First-principles data

At the DFT-PBEsol level, CaGeF6 [R-3m] shows a lowest optical phonon at the zone centre (negative if imaginary) of -61.59 cm⁻¹, a mean electronic relative permittivity of 2.382, a long-wavelength refractive index (mean over directions) of 1.543 and a birefringence (extraordinary less ordinary index) of 0.040.
Measurements on unstrained KNbO3 (Amm2) find an electronic permittivity of 4.5 (single crystal, at 1060 nm, square of refractive index at 1.06 um). Measurements on unstrained KNbO3 (amorphous) find a refractive index of 2.119 (barrier layer amorphised by He ion implantation, waveguide mode profiling). According to r²SCAN+D3(BJ), rhombohedral potassium metaniobate [R3m] (+1% biaxial strain in the (11-20) plane) has a lowest optical phonon at the zone centre (negative if imaginary) of 178.5 cm⁻¹, a mean electronic relative permittivity of 4.873 and a long-wavelength refractive index (mean over directions) of 2.208.
According to HSE06+D3(BJ), AuF2 [Cmce] (+2% uniaxial strain along [001], other dimensions held) has a lowest optical phonon at the zone centre (negative if imaginary) of -383.8 cm⁻¹.
According to rVV10, VSn3S7Te [P3m1] has a net moment of 0.10 μB/atom.